DFT-r2SCAN gives orthorhombic Sr2GdO4 [Pbam, orthorhombic] (at 600 K) a single-grain lattice thermal conductivity κ_l (a axis, 100 nm grain) of 1.9 W/mK, a single-grain lattice thermal conductivity κ_l (b axis, 100 nm grain) of 1.8 W/mK and a κ_L along c in a single 100 nm grain of 2.8 W/mK.